Calculations on SrAl2S4 (I422, tetragonal) (-0.8% biaxial strain in the (110) plane) with r²SCAN+D3(BJ) yield an E_strained − E_unstrained of 1.000 meV/atom and a ⟨σ∥⟩ (tension positive) of -0.877 GPa.
With PET-OMat-S (machine-learned potential), we obtain for SnSi6C (P3m1, trigonal) (remark: without LO-TO splitting) an ω_max(Γ) of 568 cm^-1.
Calculations on ZrTiGe (I4/mmm) with PBEsol yield a calculated bandgap of 0.00 eV.
With PET-OMAD-S (machine-learned potential), we obtain for Cu2GaAlO4 (Pmma) an arithmetic mean of the Voigt and Reuss shear moduli of 69.27 GPa, a VRH-averaged elastic modulus E of 183.0 GPa, a νH of 0.321, a longitudinal wave speed cL in a polycrystal of 6.769 km/s, a transverse sound velocity vt of the polycrystalline aggregate of 3.477 km/s and an elastic Debye temperature θD of 530.7 K.